Calculated properties

We ran DFT (r2SCAN) on PrZn3P3 [#194] (remark: has imaginary modes; without LO-TO splitting) and found that its highest-frequency Γ mode without LO–TO splitting is 349 1/cm.
When p-type carriers in BaSrBiSbO6 [#146] is calculated with HSE06 + spin-orbit coupling, the Seebeck coefficient α for a doping density of 1e+18/cm³ at 600 K is 711 μV/K, the Seebeck coefficient α for a doping density of 1e+19/cm³ at 600 K is 513 μV/K, the Seebeck coefficient α for a doping density of 1e+20/cm³ at 600 K is 315 μV/K and the Seebeck coefficient α for a doping density of 1e+21/cm³ at 600 K is 123 μV/K.
We ran DFT (r2SCAN) on RhSnTe [#14] (at 300 K) and found that its lattice thermal conductivity κ_L of an individual 100 nm crystallite along the a axis is 5.6 W/m·K, its b-axis κ_ph within one 100 nm crystallite is 7.0 W/m·K and its lattice thermal conductivity κ_L of an individual 100 nm crystallite along the c axis is 6.1 W/m·K.
We ran r2SCAN+U on chromium metaphosphate [#14] and found that its constant-volume specific heat capacity at 298 K is 0.680 J/g·K.
When B4CO4 [#82] is calculated with DFT (r2SCAN) (remark: signs depend on the cell's orientation), the e14 component of the piezoelectric stress tensor is 0.45 C/m², the e15 component of the piezoelectric stress tensor is -0.57 C/m², the e31 component of the piezoelectric stress tensor is -0.44 C/m² and the e36 component of the piezoelectric stress tensor is 0.52 C/m².
When Na2PtS2 [Cmc21] is calculated with DFT (r2SCAN), the Na a-axis RMS displacement at 298 K is 0.142 Å, the rms vibrational amplitude of Na in the b direction at 298 K is 0.132 Å, the u_rms,∥c(Na, 298 K) is 0.150 Å, the Pt a-axis RMS displacement at 298 K is 0.073 Å, the rms vibrational amplitude of Pt in the b direction at 298 K is 0.095 Å and the u_rms,∥c(Pt, 298 K) is 0.092 Å.
We ran DFT (r2SCAN) on Al7C3N3 [#186] and found that its u_rms,∥c(Al, 298 K) is 0.059 Å, its root mean square atomic displacement (Al, ⊥ c, 298 K) is 0.062 Å, its u_rms,∥c(C, 298 K) is 0.062 Å, its root mean square atomic displacement (C, ⊥ c, 298 K) is 0.060 Å, its u_rms,∥c(N, 298 K) is 0.058 Å and its root mean square atomic displacement (N, ⊥ c, 298 K) is 0.064 Å.
When n-type conduction in Y4Hf3O12 [#2] is calculated with r2SCAN + spin-orbit coupling, the max. power factor/τ (T = 300 K) is 6.5 ×10¹⁰ W/(m K² s), the max. power factor/τ (T = 600 K) is 9.1 ×10¹⁰ W/(m K² s) and the max. power factor/τ (T = 900 K) is 10 ×10¹⁰ W/(m K² s).